First-principles data

When the Al(C2H5)2* fragmentation step giving Al(C2H5)* + C2H5* on a NiAl(110) slab with an Al/Ni mixed termination is calculated with harmonic transition-state theory on optB88-vdW//rev-vdW-DF2 (remark: the same calculation in rev-vdW-DF2 missed its lab check on barriers; the saddle has no imaginary mode on a rigid slab), the log10 k_fwd (s⁻¹) at 200 °C is 6.6, the log10 k_fwd (s⁻¹) at 300 °C is 7.4, the log10 k_fwd (s⁻¹) at 400 °C is 8.0 and the log10 of the backward rate constant in site⁻¹ s⁻¹ at 300 °C and unit coverages is 10.4.